Computed values

Within DFT (r2SCAN), Cu5NiZn4 (No. 123) is found to have an energy of formation of -0.1 eV per atom.
GeHfY (No. 139) was studied in DFT (r2SCAN), where its site moments (Y) equals 0.26 μB, its site moments (Hf) equals 0.38 μB and its site moments (Ge) equals -0.04 μB.
Within r²SCAN+rVV10, Cl4Cs2Pu (No. 139) is found to have an energy of formation of -2.3 eV per atom.
Within DFT (r2SCAN), As4NiPd3TiZr2 (No. 6) is found to have a quadrupole coupling size (Ni) of 14.3 MHz and a highest NQR line (Ni) of 7.19 MHz.
Within DFT (r2SCAN), CaP2Pd2Y (No. 164) is found to have an interband ε2 (3 eV) of 6.5 and an interband ε2 (5 eV) of 6.9.
GaIrTi (No. 189) was studied in DFT (r2SCAN), where its reflectance (450 nm) equals 56 %, its reflectance (550 nm) equals 57 %, its reflectance (633 nm) equals 58 % and its reflectance (650 nm) equals 58 %.
Within DFT (r2SCAN), Nb2(PO4)3 (C2/c) is found to have a shear modulus of 34.4 GPa, a Young's modulus of 90.8 GPa, a Poisson ratio of 0.32, a density of 3.18 g/cm³, a hydrostatic bulk modulus of 67.8 GPa and a universal anisotropy index of 2.6.
Within r²SCAN+rVV10 shifted to the HSE06 gap, As5Ba8I (No. 82) is found to have a refractive index at 589 nm (across c) of 3.79 and a refractive index at 589 nm (along c) of 3.81.
AsAu3Ca4 (No. 139) was studied in DFT (r2SCAN) (remark: metallic, and in good metals electrons carry most of the heat), where its bulk over shear modulus equals 2.12, its longitudinal sound speed equals 3.52 km/s, its transverse sound speed equals 1.90 km/s, its mean sound speed equals 2.12 km/s, its Debye temperature equals 220 K and its minimum lattice thermal conductivity equals 0.50 W/(m K).
Within r²SCAN+U, double perovskite CaMnO6Ti2 (No. 105) is found to have a Neel temperature of 18 K, a mean field temperature of 28 K, a Curie Weiss temperature of -12 K, a magnon bandwidth of 4.1 meV, a fastest magnon speed of 1.2 km/s and a slowest magnon speed of 0.55 km/s.
Within r²SCAN+rVV10, Cl6InPuRb2 (No. 14) is found to have a calculated band gap of 1.1 eV.
Within DFT (r2SCAN), GeMn6V (No. 123) is found to have a field gradient Vzz (V) of -0.23 ×10²¹ V/m², a field gradient's asymmetry (V) of 0.00, a quadrupole coupling size (V) of 0.295 MHz, a highest NQR line (V) of 0.063 MHz, a field gradient Vzz (Ge) of 0.62 ×10²¹ V/m² and a field gradient's asymmetry (Ge) of 0.00.
Within r²SCAN+rVV10, Br2I4K2Nb (No. 12) is found to have an electron density of states mass of 2.8 m_e, an effective density of conduction states at 300 K of 1.2e+20 per cm³, a distance to the next conduction band of its spin of 0.08 eV, a hole mass of 6.9 m_e, a hole density of states mass of 9.3 m_e and an effective density of valence states at 300 K of 7.1e+20 per cm³.
Co3PtV2 (No. 65) was studied in DFT (r2SCAN), where its electrons per atom (filled shells, V 3d) equals 3.9, its band centre from the Fermi level (filled shells, V 3d) equals -2.17 eV, its electrons per atom (filled shells, Co 3d) equals 7.8, its band centre from the Fermi level (filled shells, Co 3d) equals -2.41 eV, its electrons per atom (filled shells, Pt 5d) equals 8.9 and its band centre from the Fermi level (filled shells, Pt 5d) equals -4.50 eV.
CuGaTiZn (No. 47) was studied in DFT (r2SCAN), where its states at the Fermi level per eV per atom of its element (Ti 3d) equals 1.44, its states at the Fermi level per eV per atom of its element (Cu 3d) equals 0.22, its states at the Fermi level per eV per atom of its element (Zn 3d) equals 0.012, its states at the Fermi level per eV per atom of its element (Ga 4s) equals 0.012 and its states at the Fermi level per eV per atom of its element (Ga 4p) equals 0.30.
Within r²SCAN+rVV10, PaHSeI (R3m) is found to have a magnetisation of 0.12 T and a spin polarisation at Fermi level of 100 %.
Within DFT (r2SCAN), SrCa4InAl5 (P-6m2) is found to have a resistivity times mean free path along worst axis of 28.1 ×10⁻¹⁶ Ω m².
MoTa7 (No. 12) was studied in DFT (r2SCAN), where its absorption of a small sphere in water (400 to 700 nm) equals 15 μm²/μm³ and its absorption of a small sphere in water (700 to 1350 nm) equals 5.0 μm²/μm³.
GaLa4Pd3 (No. 25) was studied in DFT (r2SCAN), where its mean Bader basin volume (La) equals 24.4 Å³, its mean Bader basin volume (Pd) equals 28.3 Å³ and its mean Bader basin volume (Ga) equals 27.4 Å³.
Within DFT (r2SCAN), rubidium dimolybdate (No. 2) is found to have an electron mass (at 4° from b) of 4.1 m_e, an electron mass (at 14° from [10−1]) of 13 m_e and an electron mass (at 11° from [101]) of 40 m_e.
Within DFT (r2SCAN), Ac2H3Sb (No. 12) is found to have a band centre from the valence band top (filled shells, Sb 5p) of -1.16 eV, an electrons per atom (filled shells, H 1s) of 1.1 and a band centre from the valence band top (filled shells, H 1s) of -3.41 eV.
Y2GaAl (P21/m) was studied in DFT (r2SCAN) (remark: metallic, and in good metals electrons carry most of the heat), where its bulk over shear modulus equals 1.56, its longitudinal sound speed equals 5.24 km/s, its transverse sound speed equals 3.08 km/s, its mean sound speed equals 3.41 km/s, its Debye temperature equals 349 K and its minimum lattice thermal conductivity equals 0.75 W/(m K).
Cs2O8Pa3 (No. 12) was studied in DFT (r2SCAN), where its magnetisation equals 0.040 T and its spin polarisation at Fermi level equals 100 %.
Ir4Rh (No. 87) was studied in DFT (r2SCAN), where its states at Fermi level with spin-orbit coupling equals 0.97 per eV per atom and its cohesive energy with spin-orbit coupling equals 6.19 eV/atom.